Formula  Space group  System  Functional  Remark  Result
a-InGaZnO4 (cooling rate 270 K/ps)  -  O atom (bonded to 2 In and 2 Ga; 2.87 Å from the defect) at an O vacancy holding one H (charge +1; as H on metal; the missing O was bonded to 1 In and 2 Zn; nearest metals Zn at 1.8 Å, In at 2.2 Å, Zn at 2.3 Å, In at 2.8 Å and Ga at 3.1 Å)  r²SCAN  not checked against measurements; a learned potential made the glass; includes a lasting rearrangement of the glass; without the cell's charged background, about 0.2 eV higher per unit of positive charge; with the core hole its sign may differ  initial-state ΔBE(O 1s) vs. the O mean in the defect-free film 0.03 eV; initial-state O 1s core-level binding energy shift relative to the same atom in the defect-free structure 0.10 eV
reaction AuCl(N2)(g) + e⁻ → AuCl⁺(g) + N2(g) + 2e⁻  -  -  ωB97M-V//ωB97X-D3(BJ)  not checked against measurements  thermochemical reaction threshold ΔE(0 K) 11.38 eV
RbAu3Ga2  Pnma  r2SCAN-relaxed structure, b < c < a  HSE06 + Boltzmann transport with a constant relaxation time  the same calculation in r2SCAN missed its lab check on Hall coefficients for a constant mean free path; so anisotropic that a polycrystal's value can lie far from the mean  ordinary R_H (B ∥ a, B → 0, 295 K) -7.88 ×10⁻¹⁰ m³/C; ordinary Hall effect (OHE) coefficient in a weak b-axis magnetic field at 295 K (negative for electrons) 19.7 ×10⁻¹⁰ m³/C; low-field ordinary R_H (295 K, H ∥ c) 6.34 ×10⁻¹⁰ m³/C; ordinary R_H at 295 K (low-field limit, directional average, negative if electron-like) 6.04 ×10⁻¹⁰ m³/C
the gas-phase dissociative electron attachment e⁻ + GeH2(GeH3) → GeH2 + GeH3⁻  -  -  CCSD(T)//ωB97X-D3(BJ)  not checked against measurements  thermochemical reaction threshold ΔE(0 K) 0.30 eV